First-principles data

With PBEsol, we obtain for orthorhombic Al2InAs3 (Cmc21) a formation enthalpy of -0.4 eV atom⁻¹. Calculations on Hg2CdTe3 (C2) with PBEsol (remark: doubtful) yield an average electron effective mass of 0.35 mₑ.